DFT results

La11Mn3C18 in R-3, (0001) surface, ending in La over La9Mn3C18; DFT (r2SCAN); perpendicular relaxation of the outermost lanthanum atoms away from the slab's central plane -0.93 Å
α-SnS(100) surface, outermost layer Sn, subsurface S; r2SCAN+rVV10; perpendicular relaxation of the outermost tin atoms away from the slab's central plane -0.03 Å
Fe5Si (iron silicide) in P-3m1, (10-10)-oriented surface, outermost layer 2 Fe, subsurface FeSi; DFT (r2SCAN); perpendicular relaxation of the outermost iron atoms away from the slab's central plane -0.09 Å
Ca9Ge3N2(0001) surface in P-3m1, outermost layer Ge, subsurface 3 Ca; DFT (r2SCAN); perpendicular relaxation of the outermost germanium atoms away from the slab's central plane -0.18 Å